Pd12Zn3Bi (P4/mmm), Mg substituting for Zn (site 2 of 2), 1 in 6
functional: r²SCAN
energy of substitution: -0.60 eV

Sn2SSe3 (R-3m, rhombohedral), 2D sheet, number of layers: 2
functional: HSEsol
remark: doubtful: this k-mesh is coarse for a metal
ionisation energy: 6.69 eV

MgS2 (R-3m), (11-20) surface, 9.8 Å film
functional: WC
electron affinity: 3.93 eV

TiMo7 (R-3m)
functional: BEEF-vdW
DOS near E_F (about ±0.4 eV): 0.568 states/eV per atom

CaPdGa2Ge (I4mm), (100) surface, 6.2 Å film
functional: DFT-LDA
remark: doubtful: it includes the strain energy of another functional's geometry
surface formation energy: 1.18 J/m²

Y4NbN5 (I4, tetragonal), (110) facet, 15.8 Å slab
functional: GGA-PBEsol
surface formation energy: 1.86 J/m²

GeSi2C3 (Cm, monoclinic), substitutional antimony impurity at the silicon site (3-fold site), on 1 of 12 sublattice sites
functional: GGA-PBEsol
energy of substitution: 3.20 eV

Fe5Co3Pt8 (Pm), Ru substituting for Fe (site 3 of 5), 1 in 10
functional: r2SCAN+rVV10
remark: doubtful: it includes the strain energy of another functional's geometry
energy of substitution: 0.98 eV

Ti6ZnGa (Pm-3, cubic), substitutional germanium impurity at the gallium site, on 1 of 4 sublattice sites
functional: r2SCAN+SOC
energy of substitution: -0.39 eV

Ta3V2N5 (P-6m2, hexagonal), substitutional carbon impurity at the nitrogen site (site 1 of 3), on 1 of 20 sublattice sites
functional: AM05+U
DOS near E_F (about ±0.4 eV): 0.245 states/eV per atom

Cd5Zn3S3Se5 (P3m1, trigonal), substitutional arsenic impurity at the sulfur site (site 1 of 3), on 1 of 9 sublattice sites
functional: PET-OMat-S (machine-learned potential)
energy of substitution: 1.51 eV

Sc4Au3Ge (R-3m, rhombohedral), (10-10) facet, 5.5 Å slab
functional: r²SCAN
vacuum work function: 3.55 eV

ZnAl5S8 (I-4m2, tetragonal), neutral missing aluminum atom (4-fold site), supercell size: 28 atoms
functional: r²SCAN
avg. 1NN radial relaxation around the defect (+ outward, − inward): 0.079 Å
largest displacement of a host atom: 0.086 Å

Zr4N4BrClI2 (Fmm2, orthorhombic)
functional: DFT-LDA
remark: doubtful
orientationally averaged effective hole mass (harmonic average): 0.427 m_0

Np2Pt2In (P4/mbm, tetragonal)
functional: r2SCAN-L
remark: doubtful: it includes the strain energy of another functional's geometry
ΔE_f: -0.80 eV/atom

Ba2IrO3 (Immm), (100) surface, 7.7 Å film
functional: r2SCAN+rVV10
DOS near E_F (about ±0.2 eV): 0.782 states/eV per atom